{"compound": "Mo5Ge3", "space_group": "#140", "method": "the RPA on the rivals' mixture (on r2SCAN's orbitals)", "energy above the rivals' mixture by the RPA [meV per atom]": 20}
{"compound": "Nb2CuSi2", "space_group": "#71", "method": "r²SCAN", "density [g/cm³]": 7.00, "energy above competing phases [meV/atom]": 24, "cohesive energy [eV/atom]": 5.77, "states at Fermi level [per eV per atom]": 0.42}
{"compound": "Li2AuSn", "space_group": "#216", "method": "r²SCAN", "calculated band gap [eV]": 0.00}
{"compound": "Sr2AlGe3", "space_group": "#62", "method": "GGA-PBEsol", "mean surface energy of the equilibrium shape [J/m²]": 0.74, "share of the equilibrium shape on its main form of face [%]": 28, "flatness of the equilibrium shape": 1.154, "elongation of the equilibrium shape": 1.02, "sphericity of the equilibrium shape": 0.95, "formation energy of a 5 nm particle [eV per atom]": -0.385}
{"compound": "Ba4CaAu2O8", "space_group": "I4/mmm", "method": "HSE", "calculated least direct gap [eV]": 2.56, "calculated band gap with spin-orbit coupling [eV]": 2.59}
{"compound": "BaLa2Sc2O7", "space_group": "#139", "method": "r²SCAN", "net magnetic moment [μB per atom]": 0.00}
{"compound": "(101)-oriented Gd2Al3Si4 surface", "space_group": "#64", "method": "r²SCAN", "remark": "on (101), next to Gd and Si", "barrier to splitting adsorbed H2 in r2SCAN [eV]": 0.43, "barrier to splitting gaseous H2 in r2SCAN [eV]": 0.257, "transition-state energy for splitting H2 in r2SCAN [eV]": 0.26}
{"compound": "Mo5C2", "space_group": "#15", "system": "dilute Pd solute", "method": "r²SCAN", "heat of solution of Pd [eV]": 0.68, "heat of solution of Pd at saturation [eV]": 0.79, "change of volume by one atom of Pd [Å³]": 0.0}